Simulation summary

Formula, Space group, System, Functional, Remark, Result
SrPdF6, R-3, -, HSE06, -, calculated maximum gap around the Fermi energy 4.570 eV; calculated energy gap between occupied and unoccupied states 4.570 eV
half-Heusler YbPtSb(1 1 0) surface, -, d_slab = 6.9 Å, PBEsol, -, DOS near EF (about ±0.2 eV) 4.726 states/eV per atom
Au9Ag2Sn, P4/mmm, -, r2SCAN+SOC, -, DOS near EF (about ±0.4 eV) 0.336 states/eV per atom
Zr3SnS8, Cm, -, HSE06+D3(BJ), -, calculated electronic band gap 0.89 eV
AlBAs2, P-4m2, "carbon atom occupying a boron lattice site (CB), on 1 of 8 sublattice sites", PBEsol, doubtful, total magnetization of the cell 0.109 Bohr magnetons; largest on-site spin moment 0.014 Bohr magnetons
ScCu2Zn10, P-1, "neutral B interstitial, 26-atom cell", r2SCAN+D3(BJ), -, DOS near EF (about ±0.4 eV) 0.236 states/eV per atom
Ag2GeS3, Cc, "Pb substituting for Ag (site 1 of 2), 1 in 12", PBEsol, doubtful, cell parameter a 6.691 angstrom
AgAuIn2Te8, P-1, -, OFR2, doubtful: it includes the strain energy of another functional's geometry, formation energy from the elements -0.12 eV/atom